{"formula": "Nb5 Sb6 Ta1", "sg": "No. 8", "case": "silicon substituting for antimony (site 1 of 6), 8.33% Si-doped", "xc": "DFT-r2SCAN", "lattice parameter a [Å]": 12.77, "b [Å]": 3.688, "lattice parameter c [Å]": 11.11, "mean dopant-site bond length (CN = 6) [Å]": 2.647, "change in average atomic volume [%]": -1.712}
{"formula": "4H-Ge", "sg": "No. 194", "case": "neutral lattice vacancy (site 2 of 2), cell size N_atoms = 32", "xc": "DFT-PBE", "calculated energy gap between occupied and unoccupied states [eV]": 0.000}
{"formula": "Al1 Ga1 Mg3 O6", "sg": "No. 8", "xc": "DFT-PBEsol", "volume [A^3/atom]": 11}
{"formula": "Cd4TeSe2S", "sg": "P-42m", "xc": "DFT-PBE", "longitudinal wave speed c_L in a polycrystal [km s⁻¹]": 3.482, "speed of sound (shear waves, polycrystal) [km s⁻¹]": 1.691, "elastic Debye temperature θ_D [K]": 180.5}
{"formula": "In2NAs", "sg": "R3m", "case": "(11-20) surface, 5.8 Å film", "xc": "PW91", "E_surf [J m⁻²]": 0.5}
{"formula": "InAl5N6", "sg": "Pm", "xc": "DFT (LDA)", "remark": "doubtful: it includes the strain energy of another functional's geometry", "heat of formation [eV per atom]": -1.4}
{"formula": "S1 Se2 Zn3", "sg": "No. 36", "case": "(1 0 0)-oriented surface, 5.9 Å thick film", "xc": "DFT-PBEsol", "E_surf [J m⁻²]": 0.4}
{"formula": "Al2 In3 P5", "sg": "No. 160", "case": "(112̄0)-oriented surface, 8.2 Å thick film", "xc": "DFT-PBE", "electron affinity [eV]": 4.0}